{"formula": "InAl2P2Sb", "sg": "#44", "case": "lattice fixed to that of InAl2P2As", "xc": "PBE0-1/3", "calculated electronic band gap [eV]": 1.93}
{"formula": "Al2TeSSe", "sg": "Cc", "case": "on the lattice of Ga2TeSSe", "xc": "r²SCAN", "calculated electronic band gap [eV]": 2.95}
{"formula": "NiTeSe4", "sg": "#2", "xc": "HSE06", "calculated electronic band gap [eV]": 0.00}
{"formula": "stannite-type Cu2ZnSiTe4", "case": "biaxially strained by +2.4% in the (100) plane", "xc": "HISS+SOC", "calculated electronic band gap [eV]": 1.14, "measured": "unstrained Cu2ZnSiTe4 (stannite, I-42m): band gap 1.47 eV (300 K, direct)"}
{"formula": "Al2BiSbTe4", "sg": "P2/m", "xc": "AM05", "calculated electronic band gap [eV]": 0.00}
{"formula": "MgAg2SnTe4", "sg": "#82", "case": "+1.2% [100] uniaxial strain", "xc": "r²SCAN", "calculated electronic band gap [eV]": 0.63}
{"formula": "Heusler MnCo2Si", "sg": "Fm-3m", "case": "-1% biaxial strain in the (001) plane", "xc": "PBEsol+DMFT", "calculated electronic band gap [eV]": 0.00, "measured": "unstrained MnCo2Si (full-Heusler, Fm-3m): band gap 0 eV (metallic, no gap)"}
{"formula": "NaMgLaAg", "sg": "F-43m", "xc": "N12-SX", "calculated electronic band gap [eV]": 0.00}
{"formula": "Hf3TiRh4P4", "sg": "#215", "case": "lattice fixed to that of Hf3TiRh4As4", "xc": "rSCAN", "calculated electronic band gap [eV]": 1.08}
{"formula": "CaPdZnGa", "sg": "#160", "xc": "r2SCAN+SOC", "calculated electronic band gap [eV]": 0.00}
{"formula": "TeSeO6", "sg": "R-3", "xc": "r²SCAN", "calculated electronic band gap [eV]": 1.57}
{"formula": "GeSi3", "sg": "P-4m2", "xc": "MVS", "calculated electronic band gap [eV]": 0.76}
{"formula": "ScHfAg4", "sg": "#123", "xc": "HSE06", "calculated electronic band gap [eV]": 0.00}
{"formula": "BaSr3Mg2P4", "sg": "Cm", "xc": "GW (G₀W₀@r2SCAN)", "calculated electronic band gap [eV]": 2.13}
{"formula": "MgZrF6", "sg": "Fm-3m", "xc": "DD-RSH-CAM", "calculated electronic band gap [eV]": 14.10}
{"formula": "Ag3SbO4", "sg": "#218", "case": "-1% [110] uniaxial strain", "xc": "PBEsol", "calculated electronic band gap [eV]": 0.00}